{"formula": "ReVMo2S8", "sg": "Cm, No. 8", "case": "nitrogen substituting for sulfur (site 6 of 8), 1 out of 16", "xc": "PET-OMat-S (machine-learned potential)", "remark": "doubtful: it includes the strain energy of another functional's geometry", "substitution energy E_sub [eV]": 1.30}
{"formula": "Au4HfSc", "sg": "C2/m, No. 12", "case": "(010) surface, 3.5 Å thick film", "xc": "hybrid DFT (HSE06)", "density of states within about 0.2 eV of the Fermi energy [states/eV per atom]": 0.544}
{"formula": "Ag5Zn3La2", "sg": "C2, No. 5", "xc": "DFT (r2SCAN)", "ρ_calc [g/cm3]": 7.856, "average distance from each atom to its closest neighbor [Å]": 2.727, "lattice constant a [Å]": 11.05, "unit-cell edge length b [Å]": 6.648, "c [Å]": 5.830, "cell angle beta (conventional cell) [deg]": 90.34}
{"formula": "Ga4ZnPt3Y2", "sg": "P-4m2, No. 115", "case": "neutral zinc-on-yttrium antisite defect, simulation box of 30 atoms", "xc": "DFT (r2SCAN)", "average outward relaxation of the first-neighbor shell around the defect [Å]": 0.009, "maximum host-atom displacement [Å]": 0.186}